First-principles data

[r2SCAN] orthorhombic Li2CuO2 (lithium cuprate) (space group No. 71), (1 0 1) facet: specific surface energy = 1.14 J/m2
[QSGW] hexagonal SrIn2As2 (space group No. 194): minimum direct band gap (QSGW) = 0.44 eV
[r2SCANh] cubic MgMo2O4 (space group No. 227): calculated min. direct gap = 2.49 eV, calculated band gap with SOC = 2.48 eV, density = 5.70 g/cc, signed distance to the hull of all other phases (positive above) = 119 meV/atom
[r2SCAN+rVV10] orthorhombic La2Pt3Si (space group No. 25): B0 = 115 GPa
[an optimally tuned hybrid with spin-orbit coupling] NaScGe2O6 (space group C2/c): calculated VBM–CBM gap = 6.93 eV
[r2SCAN] V7Ge (space group Pm-3): magnetic moment = 0.00 μ_B/atom
[GW (G0W0 from r2SCAN)] C40 CrSi2 (space group P6222), start: r²SCAN: calculated VBM–CBM gap = 0.54 eV [expt.: band gap 0.35 eV (C40, single crystal)]
[r2SCAN] sigma-phase Ta2Ir, (3 1 0) facet: specific surface energy = 2.94 J/m2
[r2SCAN] triclinic Tl16Hg7TcTe16 (space group No. 1): G = 7 GPa, elastic modulus (E) = 17 GPa
[r2SCAN] orthorhombic RbCu2TaTe4 (space group No. 40): magnetic moment = 0.00 μ_B/atom
[r2SCAN] tetragonal Sc4Ir3Zn (space group No. 139), (1 1 4) facet: vacuum work function = 3.88 eV
[r2SCAN, against HSE06's band edges] Ca6HfO8 (space group Fm-3m), La on Hf's site: acceptor level above the VBM = 1.72 eV, deepest defect transition level, from the nearer of the VBM and CBM = 1.72 eV
[r2SCAN+rVV10] InGeTe (space group R-3m), orbitals: Ge In Te: exfoliation energy normalised by in-plane area = 16.0 meV Å⁻², relative Ge-s weight at the valence band edge of the isolated layer = 0.00 %, Ge p contribution to the monolayer valence band maximum = 27 %, relative In-s weight at the valence band edge of the isolated layer = 8 %, In p contribution to the monolayer valence band maximum = 12 %, relative Te-s weight at the valence band edge of the isolated layer = 0.00 %
[r2SCAN] tetragonal S2O5F2 (space group No. 114): ε_elec from r2SCAN = 2.11
[HISS] SrV2O6 (space group Pnma): calculated Eg (HISS) = 5.04 eV, calculated Eg^dir − Eg (HISS) = 0.03 eV
[r2SCAN] monoclinic Gd4Te7 (space group No. 3), H interstitial: binding energy of an extra hydrogen atom to the host lattice = -0.83 eV, volume change on inserting one H atom = 1.0 Å3, difference in total cell magnetic moment (with minus without one interstitial H atom) = 0.09 μB